Task: estimate the DFT (PBEsol) result for a neutral Y-on-I antisite (site 3 of 5) in Y6CoI10 [P-1] (34-atom cell).
Answer: net spin moment of the cell 0.000 μB and largest spin moment on one atom 0.027 μB

Q: What does DFT-LDA give for Sb substituting for S (site 1 of 4) in Mg2Pb5S7 [C2/m] (1 in 21) (remark: doubtful)?
A: The net spin moment of the cell is 0.082 μB and the largest spin moment on one atom is 0.012 μB.

Q: What does DFT (PBEsol) give for a Br-on-Te substitution in ordered Cs1.5Rb0.5Te [P-4m2, No. 115] (1/8 substitution) (remark: doubtful)?
A: The net spin moment of the cell is 0.250 μB and the largest spin moment on one atom is 0.008 μB.

Q: What does r²SCAN+D3(BJ) give for a Se-on-I substitution in ICl [Cmcm, No. 63] (1/16 substitution)?
A: The net spin moment of the cell is 1 μB and the largest spin moment on one atom is 0.534 μB.

Q: What does DFT (r2SCAN) give for a neutral Cu vacancy in Na2CuAs [Cmcm] (32-atom cell) (remark: doubtful)?
A: The net spin moment of the cell is 0.280 μB and the largest spin moment on one atom is 0.037 μB.

Q: What does SCAN give for a Te-on-Bi substitution (site 1 of 2) in NaScBi2O6 [R3, No. 146] (with 25% tellurium) (remark: doubtful)?
A: The net spin moment of the cell is 1 μB and the largest spin moment on one atom is 0.199 μB.

Q: What does r²SCAN+rVV10 give for a Zn-on-Li substitution in LiBaOH [P4/nmm, No. 129] (1/8 substitution) (remark: doubtful: the moment doesn't fit the electron count, so bands are partly filled on this k-mesh)?
A: The net spin moment of the cell is 0.852 μB and the largest spin moment on one atom is 0.092 μB.

Q: What does hybrid DFT (HSE06) give for an Ag-on-Pd substitution (site 3 of 7) in Fe3Pd13 [Amm2, No. 38] (1/26 substitution) (remark: doubtful)?
A: The net spin moment of the cell is 27.91 μB.

Q: What does rVV10 give for an I-on-S substitution (next to 3 Zr) in ordered Hf0.5Zr0.5S0.5Se1.5 [P3m1, No. 156] (1/6 substitution) (remark: doubtful: the moment doesn't fit the electron count, so bands are partly filled on this k-mesh)?
A: The net spin moment of the cell is 0.544 μB and the largest spin moment on one atom is 0.089 μB.

Q: What does WC give for Nb substituting for V in VSe [Cmcm] (1 in 16)?
A: The net spin moment of the cell is 0.000 μB and the largest spin moment on one atom is 2.395 μB.

Task: estimate the DFT (PBEsol) result for Ru substituting for In in AuIn2 [Fm-3m] (12.5% Ru) (remark: doubtful).
Answer: net spin moment of the cell 1.455 μB

Task: estimate the r²SCAN+rVV10 result for a neutral Br-on-Mn antisite in RbMnCl2Br [I4/mcm, No. 140] (40 atoms per supercell).
Answer: net spin moment of the cell 2 μB and largest spin moment on one atom 4.539 μB